{"formula": "Co4PtNi", "sg": "P6/mmm", "xc": "r2SCAN", "net spin moment [μB/atom]": 1.52}